## monoclinic HfO2 (P21/c), Cu on Hf's site, charge -2, 1 unpaired electron, Cu relaxed off the site
HSE results
Cu–O distance (4th nearest O among the neighbors of Cu and of its original site): 2.10 Å
k_stretch(Cu–O) for the 4th closest O to Cu among those adjacent to it or to its initial site: 1.0 eV/Å²
Cu–O distance (5th nearest O among the neighbors of Cu and of its original site): 2.73 Å
k_stretch(Cu–O) for the 5th closest O to Cu among those adjacent to it or to its initial site: -1.0 eV/Å²
Cu–O distance (6th nearest O among the neighbors of Cu and of its original site): 2.80 Å
k_stretch(Cu–O) for the 6th closest O to Cu among those adjacent to it or to its initial site: -1.1 eV/Å²